Computed values

bare anatase TiO2(101), reaction Ti(CH3COO)* + CH3COOH(g) → Ti(CH3COO)2* + H* (on O) at a top Ti atom (originally bonded to 5 O), 1.55 nm² cell; rev-vdW-DF2//r2SCAN+rVV10 (remark: not checked against measurements; a state may be metastable); energy change on ligand uptake -0.88 eV
cubic O3Y2, vacancy–nitrogen defect pair (VO–NO), charge 0, spin 1/2, about C1 symmetry, nucleus: N with 4 Y at 2.20 to 2.28 Å, part of the defect, 4.51 Å from the atom with the most spin; DD-PBE0 on HSE06 geometries; ¹⁴N isotropic hyperfine coupling constant 3.61 MHz; nitrogen-14 anisotropic hyperfine parameter (A∥ − a)/2 1.21 MHz; ¹⁴N quadrupole coupling constant e²qQ/h -0.62 MHz; local spin population from Voronoi analysis 0.031 electrons
pristine (111) facet of Ni, ordered monolayer of the phosphonic acid C11H23O3P (R-PO(OH)2 → RPO3H* + ½ H2, R = undec-10-enyl), Γ = 3.21 molecules nm⁻², 1/cell; rev-vdW-DF2 (remark: not checked against measurements); energy change per molecule on reaction of the gas with the uncoated surface (negative if energy is released) -2.25 eV; areal reaction energy ΔE/A (uncoated surface and gas as reference, ΔE < 0 favorable) -7.2 eV/nm²; work function Φ of the uncoated substrate 5.37 eV
wurtzite ZnO (P63mc), N on O's site next to Na on Zn's site, charge +2, C1 symmetry, local vibrational mode: the 2nd highest of 2, mostly of atoms other than the defect's N, in a phonon gap; DFT (r2SCAN); mode kinetic energy fraction on O at 1.26 Å from the defect's N 0.26; mode kinetic energy fraction on the larger contributor of 2 nearby O atoms 0.20; modal KE fraction (nearby O, lower value of 2) 0.15; kinetic energy fraction of the mode localized on a Na neighbor at 2.82 Å from the defect N 0.13; fraction of the mode's kinetic energy localized on the defect's N atom 0.04
the reaction AlH3Cl* + RuCl3* → RuHCl3* + AlH2Cl* on Al/Ru-terminated RuAl(110); harmonic transition-state theory on RPBE//rev-vdW-DF2 (remark: the path may rise further; only an estimate, as no saddle converged); 200 °C forward rate constant per site at unit coverages, log10(k/s⁻¹) 10.1; 300 °C forward rate constant per site at unit coverages, log10(k/s⁻¹) 10.5; 400 °C forward rate constant per site at unit coverages, log10(k/s⁻¹) 10.9; 300 °C reverse rate constant per site at unit coverages, log10(k/s⁻¹) -1.3
Si4O5N2 with an amorphous structure, reaction Si-N + HBr → Si-Br + H-N of one molecule with one Si-N bond, in the product, for one typical 1.73 Å Si–N bond, with the attacked Si bonded to 2 O and 2 N and the leaving N to 3 Si at 107° and 129° to the bond; r2SCAN+rVV10 (remark: a learned potential made the glass; the attacked bond doesn't fully break); distance of the departing nitrogen atom from the attacked silicon atom 1.88 Å; Si(attacked)–Br(molecule) distance 2.48 Å; interatomic distance between the reacting molecule's Br and the migrating H 2.44 Å; d(N_leaving–H_transferred) 1.05 Å
cubic (zinc-blende) ZnS(110) with a 1:1 H2S:top-layer Zn ratio, one third of the H2S split to SH + H, Ti atom (in Cl3Ti; bonded to 3 Cl, and to S of the surface) of the adsorbed product of the step S-H* + TiCl4 → S-TiCl3* + HCl, coverage 0.82 × 10¹⁴ cm⁻²; PBEsol ΔSCF on r2SCAN+rVV10 geometries (remark: not checked against measurements; the surface is metastable, as it has a lower form; the product may have lower forms; less sure, as electrons probably drifted into a level that the hole pulls down; less sure for a transition metal in a compound); Ti 2p3/2 CLS relative to Ti coordinated to 4 Cl in an isolated TiCl4 molecule -3.22 eV
gas-phase adduct of Ti(OH)I3 with H2O preceding protonolysis to Ti(OH)2I2 and HI, singlet state; ωB97X-D3(BJ) (remark: a structure keeps a stray imaginary mode); entropy with respect to the infinitely separated reactants (298 K, 1 bar) -138.7 J/(mol K)
the gas-phase addition MoOCl4 + HCOOH → Mo(HCOO)(OH)Cl4; transition-state theory with Eckart tunneling on r2SCAN-D4//ωB97X-D3(BJ) (remark: not checked against measurements; may be far slower at low pressure); log10 rate constant (cm3 molecule-1 s-1, 100 °C, high-P limit) -25.0; log10 rate constant (cm3 molecule-1 s-1, 200 °C, high-P limit) -22.8; log10 rate constant (cm3 molecule-1 s-1, 300 °C, high-P limit) -21.3; log10 rate constant (cm3 molecule-1 s-1, 400 °C, high-P limit) -20.2
L12 Al3Sc Σ5 (310)[001] STGB containing Ni substituted for Al, with 0.95 solute atoms per square nanometre; LAK + Landauer transport (remark: the same calculation in r2SCAN missed its lab check on pure metals' clean boundaries; may not be converged); solute contribution to the specific grain boundary resistance 0.060 fΩ m²; specific resistance 1.87 fΩ m²; R̄ 51.9 %; G/A (Landauer) 0.2779 ×10¹⁵ S/m²
O vacancy near the interface of amorphous Al2O3 on cubic bixbyite In2O3(001), 1.1 Å into the amorphous Al2O3 from interface 2, at a site bonded to 3 Al + 1 In, Fermi level at the VBM of bixbyite In2O3, against O2 molecules; HISS (remark: one site in one model; a charge may be bound only by the small cell; not checked against measurements); defect formation energy in charge state +1 1.87 eV
amorphous In-Ga oxide (In:Ga = 1:2), In atom (bonded to 5 O at 2.09 to 2.29 Å), defect-free, quenched sample 4; r2SCAN with semicore states (remark: such values missed their lab check, which had only other elements; a learned potential made the glass); ¹¹⁵In NMR quadrupolar coupling parameter C_Q -277 MHz
InP, hydrogen–silicon defect pair (H_i–Si_In), charge state +1, total spin 1/2, approximate point group C3v; hybrid DFT (HSE06) (remark: this charge is never the stable one); net spin magnetization summed over all H sites 0.15 electrons; net spin magnetization summed over all In sites 0.10 electrons; net spin magnetization summed over all P sites 0.51 electrons; net spin magnetization summed over all Si sites 0.25 electrons
additional Ir atom in phosphosilicate glass (PSG) containing one P atom for every eight Si atoms, in charge state 0, mean value across supercells; DFT (r2SCAN) (remark: the glass is a bond-switching model); Q_Bader(Ir) at the initial minimum of the migration path 0.10 e; total magnetization at the starting point of the migration path 1 Bohr magnetons; nearest-neighbor distance of Ir in the initial state of migration 1.95 Å; strain energy of the glass in the initial state of migration 5.06 eV
amorphous mixed oxide of indium, gallium and zinc in the atomic proportions 1:1:2, O atom (bonded to 1 In, 1 Ga and 2 Zn; 3.03 Å from the defect) at an O vacancy (charge +2; the missing O was bonded to 4 In; nearest metals In at 2.3 Å, In at 2.4 Å, In at 2.4 Å, Zn at 2.8 Å and In at 3.3 Å); HSE06 on r2SCAN geometries (remark: such values missed their lab check; a learned potential made the glass; includes a lasting rearrangement of the glass); C_Q(¹⁷O) -3.34 MHz
amorphous ternary oxide containing indium and gallium in a mole ratio of 3 to 1, O atom (bonded to 2 In and 1 Ga at 1.95 to 2.08 Å), melt-quench model no. 5, without defects; LAK on r2SCAN geometries (remark: such values missed their lab check; a learned potential made the glass); C_Q(¹⁷O) 5.21 MHz
CH3C(CH2)NCHCHNC(CH3)CH3(ads) → CH3C(CH3)NCHCHN(ads) + CH3CCH2(ads) on NiAl(100) with Al termination; harmonic transition-state theory on r2SCAN+rVV10//rev-vdW-DF2 (remark: the same calculation in rev-vdW-DF2 missed its lab check on barriers; the barrier may be too low, as DFT didn't follow the whole path); log10(kf/s⁻¹) at 200 °C 5.8; log10(kf/s⁻¹) at 300 °C 7.2; log10(kf/s⁻¹) at 400 °C 8.2; 300 °C reverse rate constant per site at unit coverages, log10(k/s⁻¹) 5.4
amorphous Co35Mo65, melt-quenched, begun with parallel moments; DFT (PBEsol) (remark: a learned potential made the glass); minimum Co–Co interatomic distance 2.22 Å; minimum Co–Mo nearest-neighbour separation 2.26 Å; minimum Mo–Mo interatomic distance 2.36 Å
Ti(cyclo[CCHCHCHCH])Cl3 adsorbed on Si/Ti-terminated C54-TiSi2(131) (axes a < b < c); rev-vdW-DF2 (remark: an adsorbate's ring lies on the surface, and has nearly left its metal; close to its periodic image, so may depend on the cell's size; some starts fell apart, so it may be short-lived); q_ads (Bader) -1.56 e; change in work function due to adsorption of one adsorbate per 1.11 nm² 0.38 eV; highest adsorbate normal-mode frequency (harmonic approximation) 3154 cm⁻¹
clean GaN(10-10) slab, surface N atom (bonded to Ga, and to C of the adsorbate; 1.9 Å above the adsorbate-free surface's top heavy atom) beside reacted W(CO)6 (split into C6O5W (on Ga and N) and O (on Ga)), coverage 1.01 × 10¹⁴ cm⁻²; r2SCAN ΔSCF on r2SCAN+rVV10 geometries (remark: its lab check passed, but had no case like this; other products may be lower); N 1s binding energy (referenced to the vacuum level of the adsorbate-free surface, calibrated to one measured line) 403.16 eV; N 1s CLS relative to the substrate component 1.37 eV; ΔBE_initial(N 1s) vs. substrate peak 0.64 eV; final-state (screening) contribution to the N 1s binding energy shift from the substrate line 0.73 eV
4H-SiC (P63mc) at a substitutional Bi doping level of 3.8×10²⁰/cm³ (0.781% of Si lattice sites), ordered array of neutral impurities on quasi-cubic (k) sites, 4 nearest-neighbor C, pure host's r2SCAN lattice, local symmetry 3m, spin-orbit coupling neglected; LAK on r2SCAN geometries (remark: not checked against measurements; another form is close in energy, and other methods may prefer it; one dopant per cell can't show mixed charge states); host-band free-carrier count per dopant 0.00
glassy Ga2O3, O atom (neighbours Ga at 1.79 Å (which has 4 O), Ga at 1.84 Å (4 O)), melt-quench model no. 6, without defects, 1 eV smearing, energy calibration from the experimental ZnO peak position; r2SCAN with a full core hole (remark: such values missed their lab check; a learned potential made the glass); rising-edge energy at 0.25 Mb in the O K-edge absorption spectrum 531.79 eV; centroid energy of the O K-edge absorption spectrum between 528 and 548 eV 538.21 eV; O K-edge absorption peak energy (single peak) 533.5 eV
zircon-type HfO4Si, silicon–aluminum defect pair (SiHf–AlSi), charge 0, spin 1/2, about C1 symmetry, nucleus: O with 1 Si at 1.64 Å and 1 Hf at 2.12 Å, 2.18 Å from the atom with the most spin; hybrid DFT (HSE06) (remark: a lower, rearranged state exists); isotropic ¹⁷O HFCC -88.9 MHz; axial component of the ¹⁷O hyperfine tensor, (A∥ − A_iso)/2 -71.6 MHz; ¹⁷O quadrupolar coupling constant CQ 6.89 MHz; quadrupole asymmetry parameter 0.79; local spin population from Voronoi analysis 0.435 electrons; s-orbital spin population in the atom's PAW sphere 0.014 electrons
rhombohedral AlLaO3 (R-3c), hydrogen–fluorine defect pair (H_i–F_O), charge 0, C1 symmetry, local vibrational mode: the 3rd highest of 3; DFT (r2SCAN) (remark: less sure, as it changed much in a smaller cell); fraction of the mode's kinetic energy localized on the defect's H atom 0.95; angle between the c axis and the displacement of the defect H atom 33 °
indium vacancy (V_In) close to the interface of arsenic-terminated In0.5Ga0.5As(001) with Al2O3, 8.4 Å into the In0.5Ga0.5As from interface 2, the lower As-terminated (001) face of In0.5Ga0.5As against Al2O3, at a site bonded to 4 As, Fermi level at the VBM of In0.5Ga0.5As, against tetragonal In; DFT (r2SCAN) (remark: one site in one model; a broken-symmetry spin state; not checked against measurements); defect formation energy in charge state -1 3.41 eV
the aqueous cleavage of the Si-Si bond of SiF3-SiH2SiH3 (a cluster model of silicon) by HF2⁻, 3 further explicit waters, etchant at 1 mol/L, associative path; ωB97M-V/SMD//B3LYP-D4 (remark: this method missed its lab check); largest free energy barrier at 25 °C measured from the reactants or any preceding minimum 52.2 kJ mol⁻¹; log₁₀(k_TST/s⁻¹) per bond (25 °C, [etchant] = 1 M) 3.6; log_10 of the per-bond second-order Eyring rate constant (M⁻¹ s⁻¹) at 25 °C in the dilute limit 6.6
post-reaction complex of the ligand exchange WO(CH3)Cl3 + Al(CH3)3 → WO(CH3)2Cl2 + Al(CH3)2Cl in the gas phase, singlet state; PBE0-D3(BJ)//ωB97X-D3(BJ) (remark: not checked against measurements); enthalpy relative to the separated reactants at 298 K -143.5 kJ mol⁻¹
gallium interstitial in amorphous SiBCN with 8% hydrogen, in charge state +1, mean value across supercells; PBEsol on r2SCAN geometries (remark: not checked against measurements; the glass is a bond-switching model; the guest binds to a flaw of the glass in some cells); barrier for 10 Å migration out of its deepest site 1.58 eV
hydrogen-passivated Ge(100)-2×1 surface with a single H on every dimer atom, C atom (in C6H18N3Ti; bonded to 3 H and N; one of 6 alike) of the adsorbed product of the step Ge-H* + Ti(NMe2)4 → Ge-Ti(NMe2)3* + HNMe2, coverage 0.78 × 10¹⁴ cm⁻²; r2SCAN ΔSCF on r2SCAN+rVV10 geometries (remark: its lab check passed, but had no case like this; the product may have lower forms); C 1s binding energy (referenced to the vacuum level of the adsorbate-free surface, calibrated to one measured line) 290.88 eV
rutile O2Sn, molybdenum substitutional on tin (MoSn), charge 0, spin 1, about C2h symmetry, nucleus: Mo with 6 O at 2.01 to 2.06 Å, part of the defect and with the most spin; hybrid DFT (HSE06); local spin population from Voronoi analysis 1.619 electrons; s-orbital spin population in the atom's PAW sphere 0.008 electrons; PAW-sphere p spin population of the atom -0.001 electrons; d-projected spin magnetization within the atom's PAW sphere 1.490 electrons; Nf↑ − Nf↓ in the atom's PAW sphere 0.002 electrons
reaction MoH2Cp2(g) + 13 O2(g) → Mo(s) + 10 CO2(g) + 6 H2O(g); RPBE//rev-vdW-DF2 (remark: this method missed its lab check, putting depositions too far uphill); ΔE_rxn (electronic) -54.31 eV; reaction free energy at 200 °C with each gas at 1 bar -54.94 eV; reaction free energy at 300 °C with each gas at 1 bar -55.18 eV; reaction free energy at 400 °C with each gas at 1 bar -55.43 eV
HfO4Zr (Cmmm), rhenium substitutional on zirconium (ReZr), growth conditions chosen to minimise the dopant's formation energy, chemical potentials of 0 eV (Re) and -6.31 eV (Zr) referenced to the elements; r2SCAN with HSE06 band edges (remark: the host itself is unstable; the chemical potentials are unsure; not checked against measurements); E_f(q = -3, EF = E_VBM) 14.59 eV; defect formation energy at mid-gap 0.68 eV